DFT results

| Compound | System | Theory | Remark | Result |
|---|---|---|---|---|
| a free-standing (0001) film of 6 cation layers cut from hexagonal (P-3m1) La2O3 | indexed on a 3.9 × 3.9 × 6.1 Å cell, 2×2 cell, bare, doped with 2 N for O and 1 O vacancy per 53 Å² cell, dopants in the outermost cation layer | one-shot HSE06 on r2SCAN+rVV10 orbitals and geometries | not checked against measurements | energy of solution of nitrogen from NH$_{3}$, releasing H$_{2}$O 3.480 eV per N |
| unsupported (111) nanosheet comprising 6 cationic layers of orthorhombic Pca21-ZrO$_{2}$ | polar axis c, with 1 × (OH⁻ added on the positive face and H⁺ added on the negative face), doped with 2 N for O and 1 O vacancy per 46 Å² cell, dopants in the outermost cation layer at the polarization's negative face | LDA on r2SCAN+rVV10 geometries | not checked against measurements; includes a lasting rearrangement of the host | energy of solution of nitrogen from NH$_{3}$, releasing H$_{2}$O 2.414 eV per N |
| unsupported (100) nanosheet comprising 6 cationic layers of orthorhombic Pca21-Hf$_{0.5}$Zr$_{0.5}$O$_{2}$ | polar axis c, Hf and Zr in alternate planes, 1×2 cell, bare, doped with 1 N for O and 1 F for O per 51 Å² cell, dopants in the outermost cation layer at the face with the lower vacuum level before doping | one-shot HSE06 on r2SCAN+rVV10 orbitals and geometries | not checked against measurements; the doped film is only metastable | N substitution energy, HF and NH$_{3}$ consumed and H$_{2}$O produced 0.990 eV per N |
| 6-cation-layer free-standing (10-10) slab of hexagonal wurtzite ZnO (P63mc) | (2×1) supercell, clean surfaces, 2 N_O + 1 V_O per 34 Å², dopants in the outermost cation layer | PBEsol on r2SCAN+rVV10 geometries | not checked against measurements | energy of solution of nitrogen from NH$_{3}$, releasing H$_{2}$O 1.830 eV per N; change in the vacuum level difference across the slab relative to the undoped slab (surface closer to the dopants minus surface farther away) -0.54 eV |
| antipolar Pbca HfO$_{2}$ (001) slab in vacuum (6 cation layers) | indexed on a 10.0 × 5.2 × 5.0 Å cell, bare, doped with 2 N for O and 1 O vacancy per 52 Å² cell, dopants in the outermost cation layer | r2SCAN+rVV10 | not checked against measurements | energy of solution of nitrogen from NH$_{3}$, releasing H$_{2}$O 2.164 eV per N; change in the vacuum level difference across the slab relative to the undoped slab (surface closer to the dopants minus surface farther away) -1.05 eV |